Simulation summary

r2SCAN gives orthorhombic Rh4AsTe3 (Pmm2) a bulk modulus B_0 of 140 GPa.
PBEsol gives the (110) facet of cubic BaTaO3 (barium tantalum oxide) (Pm-3m) a workfunction of 3.16 eV.
r2SCAN predicts that Sr3WTe5 (I4/mcm) has a computed bandgap energy of 0.00 eV.
r2SCAN predicts that the (01-12) facet of rhombohedral Li2Zr2IrPtAlSn (R3m) (remark: may be polar) has a surface formation energy of 1.64 J m⁻².